First-principles data

At the r²SCAN level, cubic HgMg3 [Pm-3m] shows a density of 5.50 g/cm³, an energy above competing phases of 33 meV/atom, a cohesive energy of 1.55 eV/atom and a states at Fermi level of 0.35 per eV per atom.
According to r²SCAN, monoclinic CaGa4O7(31-1) [C2/c] has a surface energy of 1.12 J/m².